[r²SCAN] a-InGaZnO4 (cooling rate 270 K/ps), O atom (bonded to 1 In, 1 Ga and 1 Zn; 2.53 Å from the defect) at an O vacancy holding two H (charge 0; as two H on metals; the missing O was bonded to 1 In, 1 Ga and 2 Zn; nearest metals Ga at 1.8 Å, Zn at 2.0 Å, In at 2.2 Å, Zn at 2.3 Å and In at 3.6 Å) (remark: such values missed their lab check; a learned potential made the glass; the sign means little, as η is near 1): ¹⁷O quadrupolar coupling constant C_Q = -4.45 MHz, quadrupolar asymmetry parameter η_Q = 0.93